Computed values

When a free-standing (110) slab of monoclinic (P21/c) Hf₀.₅Zr₀.₅O₂ with 8 cation layers (Hf and Zr in alternate planes, with 3 HCl taken up on each face per 38 Å² cell) is calculated with r²SCAN+rVV10 (remark: not checked against measurements; sensitive to the arrangement of H), the avg. cation Bader charge, cation layer no. 7 from higher-vacuum-level surface is 2.65 e and the avg. cation Bader charge, cation layer no. 8 from higher-vacuum-level surface is 2.62 e.